crystal, space group, method, result
HfPdCuSn, F-43m, HSE12s, c44 69.75 GPa; Poisson's ratio from the Hill-averaged bulk and shear moduli 0.378
HfVInN, P-3m1, MACE-MPA-0 (machine-learned potential), c44 54.02 GPa; Poisson's ratio from the Hill-averaged bulk and shear moduli 0.282; longitudinal acoustic velocity (polycrystalline average) 4.480 km s⁻¹; polycrystalline transverse sound velocity 2.470 km s⁻¹; θD^el 331.0 K